First-principles data

With ωB97M-V/SMD//B3LYP-D4, we obtain for Si–N bond scission by NH₄⁺/HF₂⁻ in water for the Si(NH₂)₃-NHSiH₃ cluster model of silicon nitride (associative route in 1 M pre-associated etchant with 3 extra explicit solvent waters) (remark: this method missed its lab check) a Gibbs free energy of the reactant complex relative to the separated reactants at 25 °C of 11.3 kJ/mol, an activation free energy from the separated reactants to the first transition state (Si–F bond formation) at 25 °C of 16.3 kJ/mol, a ΔG for forming the first intermediate, an adduct, from the separate reactants at 25 °C of -34.2 kJ/mol, a Gibbs free energy of the second intermediate (adduct) relative to the separated reactants at 25 °C of -8.4 kJ/mol, a relative Gibbs energy of the third transition state (hydrogen transfer, 25 °C, separated reactants = 0) of 7.8 kJ/mol and a Gibbs free energy of the third intermediate (adduct) relative to the separated reactants at 25 °C of 6.0 kJ/mol.
Calculations on the band of the O-H stretch of hydrogen-bonded OH bonded to two Al (one mode per cell) at the reacting site before the step O-H* + Hf(OMe)4 → O-Hf(OMe)3* + MeOH on hydroxyl-terminated α-Al₂O₃(0001) (15.3 μ-OH/nm²) (supercell cross-section 1.4 nm²) with r2SCAN+rVV10 (remark: such values missed their lab check in r2SCAN+rVV10) yield a harmonic frequency ω of 3584 cm-1 and a harmonic wavenumber with deuterium substituted for hydrogen of 2609 cm-1.